DFT results

r²SCAN+rVV10 run on H:Si0.5Ge0.5(100)-(2×1) with both atoms of every dimer singly H-terminated, Cl atom (in Cl3Ti; bonded to Ti; one of 3 alike) of the adsorbed product of the step Si-H* + TiCl4 → Si-TiCl3* + HCl, coverage 0.82 per nm² (remark: one random arrangement of the alloy; the product may have lower forms) finished: length of the Cl–Ti bond = 2.18 Å, height along the surface normal, measured from the adsorbate-free slab's topmost heavy atom = 3.3 Å